Simulation summary

Cu2SiO3 (Imm2) by r2SCAN → VB1–VB2 splitting 0.16 eV
Cs2SnAsH (P2_1/m) by r2SCAN+rVV10 → VB1–VB2 splitting 0.38 eV